- pristine (-111) facet of m-HfO2, Hf atom (in C9H17HfN2; bonded to 2 N and 5 C, and to 3 O of the surface) of the adsorbed product of the step HfCp(NMe2)3 → Hf(C5H5)(NMe2)2* + NMe2*, adsorbate coverage of 0.76 per nm²: r²SCAN+rVV10 (remark: the product may have lower forms) minimum Hf–N bond length 2.24 angstrom, maximum bond distance r_max(Hf–N) 2.25 angstrom, minimum Hf–C bond length 2.53 angstrom, maximum bond distance r_max(Hf–C) 2.55 angstrom, shortest Hf(adsorbate)–O(surface) bond length 2.00 angstrom, longest Hf–O(surf) bond length 2.49 angstrom